We ran DFT-r2SCAN on an O atom (bonded to 2 In, 1 Ga and 1 Zn; 3.73 Å from the defect) at an O vacancy (charge 0; the missing O was bonded to 1 In, 1 Ga and 1 Zn; nearest metals In at 1.7 Å, Zn at 2.0 Å, Ga at 2.1 Å, Zn at 2.8 Å and Ga at 3.1 Å) in a-InGaZnO₄ (cooling rate 3 K/ps) (remark: not checked against measurements; a learned potential made the glass; it may ionize in a larger cell; with the core hole its sign may differ) and found that its initial-state O 1s core-level shift (CLS) from the mean O binding energy in the defect-free film is 0.35 eV and its O 1s binding energy shift without final-state effects, relative to the same atom in the absence of the defect is -0.03 eV.